Calculations on the (001) scheelite-type KTcO4 surface [I4_1/a] (6.3 Å film) with DFT (PBEsol) yield an ionization energy of 7.59 eV.
With DFT (r2SCAN), we obtain for SrCaSO [I4_1md] (remark: doubtful: the cell and its end members may not have kept one structure) an alloy formation enthalpy from the I41/amd parent compounds SrCaO2 and SrCaS2 of 151.1 meV atom⁻¹.
Calculations on IrCu [C2/m] with r2SCAN+SOC yield a near-Fermi-level density of states (DOS, window half-width ≈ 0.2 eV) of 0.980 states/eV per atom.
Calculations on the (100) surface of NbVB [I4/mmm] (8.2 Å film) with MACE-MPA-0 (machine-learned potential) yield a specific surface energy of 2.78 J/m^2.
Calculations on the (100) RbSrSb surface [P4/nmm] (14.0 Å film) with hybrid DFT (HSE06) yield an electron affinity χ of 2.25 eV.
Calculations on Au7CdInGa2 [C2] with DFT (LDA) yield a near-Fermi-level density of states (DOS, window half-width ≈ 0.4 eV) of 0.305 states/eV per atom.
Calculations on a two-dimensional structure of MoSSe [Pnnm] (3 layers) with DFT (LDA) yield an electron affinity χ of 4.34 eV.
Calculations on the (100) Zr4CoPt surface [I422] (6.5 Å film) with DFT (r2SCAN) yield a specific surface energy of 1.91 J/m^2.